Calculated properties

[PBEsol] TaWMoN₃ (P3m1, no. 156) (remark: doubtful: it includes the strain energy of another functional's geometry): formation energy = -0.7 eV/atom
[PBEsol] Cd₂SeTe, nanosheet: formation energy = -0.3 eV/atom
[MACE-MPA-0 (machine-learned potential)] ZrNb₂CrN₄ (Cm, no. 8): formation energy = -0.9 eV/atom
[PBE] Co₃CAs (Cmcm, no. 63): formation energy = 0.0 eV/atom
[PBE] SrBaRu₂O₆ (Fm3̄m, no. 225): formation energy = -1.7 eV/atom
[PBEsol] CaHfCu₁₀ (P6/mmm, no. 191): formation energy = 0.0 eV/atom
[SevenNet-l3i5 (machine-learned potential)] SnZrO₃ (Pm3̄m, no. 221), started as Pmmm: formation energy = -2.3 eV/atom
[MACE-MPA-0 (machine-learned potential)] YAg₃Si₂ (P6/mmm, no. 191): formation energy = -0.1 eV/atom
[PBE] Mg₃Mn₃In₂ (C2, no. 5): formation energy = 0.2 eV/atom
[PBE] Y₄PO₄Cl (C2/m, no. 12): formation energy = -3.0 eV/atom
[WC] Nb₄AsP₃ (Pmm2, no. 25) (remark: doubtful: it includes the strain energy of another functional's geometry): formation energy = -1.0 eV/atom
[PBEsol] ZnHg₃Te₄ (Cm, no. 8): formation energy = -0.2 eV/atom
[PBEsol] α-Sr₂VO₄ (I4/mmm, no. 139): formation energy = -2.9 eV/atom
[SevenNet-l3i5 (machine-learned potential)] In₅PAs₂Sb₂ (Imm2, no. 44): formation energy = -0.2 eV/atom
[PBEsol] PbSnSe₂ (R3̄m, no. 166) (remark: doubtful: it includes the strain energy of another functional's geometry): formation energy = -0.5 eV/atom
[optB86b-vdW] PtCuSn₂ (P3̄m1, no. 164): formation energy = -0.3 eV/atom
[SevenNet-l3i5 (machine-learned potential)] CoAuSi₂As₂ (R3m, no. 160) (remark: doubtful: it relaxed to a cell whose proportions differ from the given one's by over 8%): formation energy = -0.1 eV/atom
[r²SCAN] TaSbO₅ (I4mm, no. 107) (remark: doubtful: it includes the strain energy of another functional's geometry): formation energy = -2.1 eV/atom
[PBE] Mg6SSe5 (P3m1): formation energy = -1.3 eV/atom
[PBE] Ca₅Mn₁₇Sn₈ (Amm2, no. 38): formation energy = 0.1 eV/atom
[PET-OMAD-S (machine-learned potential)] RbCaI₃ (Pnma, no. 62): formation energy = -1.7 eV/atom
[LDA] MoAg (P4/nmm, no. 129): formation energy = 0.4 eV/atom
[LDA] Ni4TiGeO8 (F-43m) (remark: not the ground state; doubtful: it includes the strain energy of another functional's geometry): formation energy = -1.7 eV/atom
[AM05] Nb₄ZrN₅ (R3̄m, no. 166) (remark: doubtful: it includes the strain energy of another functional's geometry): formation energy = -1.4 eV/atom